Calculated properties

| Compound | Space group | Functional | DOS near E_F (about ±0.4 eV) [states/eV per atom] |
|---|---|---|---|
| ZrTiTa2Mo6 | Amm2 | HSE06 | 0.696 |